Simulation summary

At the r2SCAN meta-GGA level, FeLa2BiO6 in R-3, rhombohedral (uniaxially strained by +0.8% along [1-100]) shows a largest local magnetic moment (spin contribution) of 4.089 μB, an energy relative to the unstrained structure of 0.381 meV per atom and a uniaxial stress (tension positive) of 1.140 GPa.
According to DFT (PBEsol), CaSrTi2O6 in P4mm, tetragonal (remark: doubtful: it includes the strain energy of another functional's geometry) has a formation energy of -3.19 eV/atom.
At the PBE+D3(BJ) level, VPt3Se8 in P-3m1, trigonal (uniaxially strained by +2% along [1-100]) shows a net magnetic moment μ of 0.14 Bohr magnetons per atom.
According to r2SCAN meta-GGA, NaMn4Co3O12 in Im-3, cubic has a net magnetic moment μ of 1.00 Bohr magnetons per atom.